Simulation summary

Calculations on Hg on the Al site in ordered Ga$_{0.75}$Al$_{0.25}$P$_{0.25}$As$_{0.75}$ (Pmm2, No. 25) (1 out of 4) with r2SCAN (remark: doubtful) yield a ΔE$_{sub}$ of 2.19 eV.
With HSE06, we obtain for Ge on the In site in ordered LiIn$_{0.5}$Ga$_{0.5}$S$_{2}$ (I-4, No. 82) (1 out of 4) (remark: doubtful: it includes the strain energy of another functional's geometry) a ΔE$_{sub}$ of 2.12 eV.